Simulation summary

1. MoF6 adsorbed on Mo(110) precovered with 10.7 O per nm², 1.12 nm² cell: rev-vdW-DF2 (remark: the layer rearranges into a higher form than its reference, and a lower one may exist; an adsorbed state may be short-lived; the layer has a lower arrangement that the search missed) net Bader charge of the adsorbate -1.03 e, ΔWF on adsorption 0.44 eV, highest harmonic wavenumber of the adsorbate 687 1/cm